Formula	Theory	Remark	Adsorption energy at the most stable site relative to bulk In, negative if more stable than the bulk [eV]	Energy of the lowest-energy site referenced to the adatom on the pristine sheet [eV]
1T-SnS$_2$ monolayer, free-standing, with one top-side S point vacancy and one In atom	r²SCAN+rVV10	this method missed its lab check	-0.01	-0.38